Simulation summary

With rev-vdW-DF2, we obtain for the transition state for diffusion of Cl into the Ti(0001) surface (1.9 Cl atoms/nm², between its most stable site up to 2.15 Å deep and that 2.15 to 4.3 Å deep) (remark: magnetic, but relaxed without spin; a whole plane shifted sideways, so it may depend on the slab's size) a height h of Cl above the top atoms of the bare surface of -2.15 Å, a d_min(Cl–Ti) of 2.23 Å and a Bader effective charge of Cl of -1.24 e.